r2SCAN with HSE06 band edges gives B_{N} in magnesium boron nitride (P4/mmm, no. 123) (at (0, 0, 0.33), Wyckoff 2g, synthesis conditions most conducive to this defect) (remark: further charges may be stable) a defect formation enthalpy with the Fermi energy at midgap of 3.13 eV.